Within B2GP-PLYP-D3(BJ)//ωB97X-D3(BJ), the gas-phase electron-impact dissociative ionization e + SbOF → SbF⁺ + O + 2e (remark: not checked against measurements) is found to have a thermochemical threshold E_th(0 K) of 13.33 eV.

Within r2SCAN+rVV10, the reaction HfCl4 → HfCl3* + Cl* at a full inhibitor layer of acetic acid (bound by AcOH → C2H3O2* + ½ H2; 7.6 per nm²), less one molecule per cell, on bare Ru(0001) (1.57 nm² cell) (remark: not checked against measurements; the inhibitors move aside, over an unknown barrier) is found to have a TS energy relative to separated reactants of -0.55 eV, a reaction barrier from the adsorbed state of 0.77 eV, a ΔE_TS = E_TS(with inhibitor) − E_TS(without inhibitor), best site on each surface of 2.27 eV and a ΔE_rxn (separated reactants → adsorbed products) of -1.70 eV.

the reaction Ru(CO)5(g) + 3 [AlH(CH3)2]2(g) → RuAl6(s) + 5 CO(g) + 6 CH3(g) + 6 CH4(g) was studied in CCSD(T) with measured sublimation enthalpies and rev-vdW-DF2's formation energy of the solid, where its enthalpy change of the reaction at 298 K equals 8.14 eV.

an isolated slab with 6 metal-atom layers built from bulk non-polar Pbcn HfO2 in the (100) orientation ((a, b, c) = (4.9, 5.7, 5.2) Å for indexing, 2:1 F-for-O exchange on both faces, 1 O replaced per face per 30 Å² cell) was studied in LDA on r2SCAN+rVV10 geometries (remark: not checked against measurements), where its surface energy γ (mean of both faces, relative to the crystal and free HF and H2O at 0 K) equals 0.57 J m⁻², its energy with respect to the bulk monoclinic (P21/c) phase and isolated HF and H2O molecules at 0 K equals 362.3 meV per cation, its bulk energy of the parent phase with respect to monoclinic P21/c bulk equals 184.9 meV per cation, its oxygen-to-fluorine substitution energy of the bare film per O replaced by 2 F (reactant HF, byproduct H2O, negative if favorable) equals -2.876 eV and its magnitude of the vacuum-level offset between the two faces equals 0.00 eV.

Within harmonic transition-state theory on RPBE//rev-vdW-DF2, the fragmentation of surface-bound SiI3N(CH3)2 into surface-bound N(CH3)2 and SiI3 on the Si-terminated (021) plane of C49-type TiSi2 (a shortest, b longest) (remark: the surface itself rearranges; an adsorbate has partly split; only an estimate, as no saddle converged) is found to have a log₁₀(k_−1/s⁻¹), reverse step, per site with θ = 1 for each reacting adsorbate, T = 300 °C of -4.2.

A C-for-O substitution (CO) in baddeleyite (ZrO2) (charge -1, spin 1/2, on the O site with 4 Zr at a mean 2.21 Å, about C1 symmetry, nucleus: O with 4 Zr at 2.14 to 2.28 Å, 2.68 Å from the atom with the most spin) was studied in PBEsol on HSE06 geometries (remark: this charge is never the stable one), where its Fermi contact hyperfine coupling a_iso of ¹⁷O equals -4.06 MHz, its ¹⁷O axial hyperfine parameter b with A∥ = a + 2b equals -4.75 MHz, its eQV_zz/h at the ¹⁷O nucleus equals -0.85 MHz and its N↑ − N↓ in the atom's Voronoi cell equals 0.028 electrons.

Within a collision-limit estimate on ωB97M(2)//PBE0-D3(BJ), the gas-phase reaction Ru(PhEt)(chd) → Ru(PhEt) + chd (PhEt: ethylbenzene, chd: 1,3-cyclohexadiene) (remark: not checked against measurements; far from the other functionals) is found to have a common logarithm of an upper bound on the high-pressure-limit rate constant in s⁻¹ at 200 °C of -23.7, a common logarithm of an upper bound on the high-pressure-limit rate constant in s⁻¹ at 300 °C of -15.9 and a common logarithm of an upper bound on the high-pressure-limit rate constant in s⁻¹ at 400 °C of -10.5.

A vacancy of Si in HfSiO4 (I41/amd) (net spin 3 μB at charge +1 and 2 μB at charge 0) was studied in hybrid DFT (HSE06) (remark: the same atoms are lower as another defect; the spin is unsure), where its generalized coordinate change ΔQ, charge states +1/0 equals 3.54 amu^½ Å and its maximum atomic displacement between charge states +1 and 0 equals 0.18 Å.

An O atom (neighbours Ga at 1.82 Å (which has 4 O), Ga at 1.91 Å (5 O), Ga at 1.93 Å (5 O); 2.64 Å from the defect) at an O vacancy (charge +2; the missing O was bonded to 3 Ga; nearest metals Ga at 2.6 Å, Ga at 2.8 Å, Ga at 2.8 Å, Ga at 3.0 Å and Ga at 3.2 Å) in Ga2O3 in the amorphous phase (1 eV broadening, energies calibrated against the measured ZnO peak) was studied in r2SCAN with half a core hole (remark: not checked against measurements; a learned potential made the glass), where its X-ray absorption cross-section σ at O K-edge peak 1 of 3 equals 1.69 Mb, its oxygen K-edge photoabsorption cross section at peak 2 of 3 equals 0.74 Mb and its O K-edge XANES peak cross-section (peak 3 of 3) equals 0.75 Mb.

Within ωB97X-D3(BJ), gaseous Ir(acac)(CO)⁺ (doublet, cation of: (acetylacetonato)(carbonyl)iridium) is found to have a shortest distance from the central iridium atom to a ligand oxygen atom of 1.943 Å, a maximum centre-to-ligand Ir–O distance of 1.969 Å, a distance from central Ir to ligand C of 1.927 Å, a minimum C-Ir-O angle of 88 °, a largest C–Ir–O bond angle of 177 ° and an oxygen–iridium–oxygen angle of 95 °.

A surface Rh atom (bonded to 9 Rh, and to Sn of the adsorbate; level with the adsorbate-free surface's top heavy atom; one of 2 alike) beside intact adsorbed Sn(NMe2)4 on pristine Rh(111) (adsorption density 1.01 nm⁻²) was studied in PBEsol ΔSCF on r2SCAN+rVV10 geometries (remark: its lab check passed, but had no case like this; partly dissociated, with a bond stretched by over 18%; at best metastable, as a reacted form is lower), where its BE(Rh 3d5/2) relative to the Fermi edge with single-line experimental calibration equals 306.79 eV and its Rh 3d5/2 chemical shift referenced to the substrate's own Rh 3d5/2 line equals -0.43 eV.

H in an interstitial position (H_i) in zincblende SiGe (an ordered alloy, charge -1, C3v symmetry, local vibrational mode: the 3rd highest of 3, mostly of atoms other than the defect's H, 2-fold degenerate) was studied in RPBE at r2SCAN's lattice, where its harmonic wavenumber for a supercell of 64 lattice sites with single-k-point sampling equals 421 cm^-1.